Formula & Space group & Method & ρ$_{calc}$ [g/cm³] & Energy above the convex hull of competing phases [meV atom⁻¹] & Energy of cohesion [eV per atom] & Density of states at the Fermi level [per eV per atom] \\
\hline
BaCuSi & P6$_3$/mmc, No. 194 & r2SCAN & 5.04 & 70 & 3.84 & 0.66 \\